| Crystal | Symmetry | Method | n-type DOS effective mass [m₀] | Nc at room temperature [per cm³] | Energy distance from the lowest conduction band to the next [eV] | Effective mass (holes) [m₀] | Valence band DOS mass [m₀] | VB effective density of states at room temperature [per cm³] |
|---|---|---|---|---|---|---|---|---|
| C10H9ClN4S | P-1 | r2SCAN+rVV10 | 7.6 | 5.2e+20 | 0.13 | 4.1 | 3.6 | 1.7e+20 |
| RbCo₅S₈ (rubidium cobalt sulfide) | C2/m, #12 | r2SCAN meta-GGA | 4.5 | 2.4e+20 | 0.17 | 1.7 | 3.9 | 1.9e+20 |